Simulation summary

| Crystal | Symmetry | Method | Remark | Formation energy [eV per atom] |
|---|---|---|---|---|
| Zr2STe3 | #164 | SOGGA | doubtful: it includes the strain energy of another functional's geometry | -1.01 |